Calculated properties

Crystal & System & Theory & Remark & Initial-state indium 1s core-electron binding energy minus its mean value in the film without defects [eV] & Initial-state ΔBE(In 1s) vs. the same atom without the defect [eV] \\
\hline
amorphous InGaZnO4 of low density (4.75 g/cm³) & In atom (bonded to 5 O; 3.65 Å from the defect) at interstitial H (charge -1; as a hydroxyl; nearest metals Ga at 2.4 Å, Ga at 2.5 Å, Zn at 2.5 Å, Zn at 3.2 Å and In at 3.4 Å) & r2SCAN & not checked against measurements; a learned potential made the glass; metals trap two of the electrons, and in HSE06 such forms are almost never as stable as charge +1; includes a lasting rearrangement of the glass; without the cell's charged background, about 0.2 eV higher per unit of positive charge; with the core hole its sign may differ & 0.23 & 0.13 \\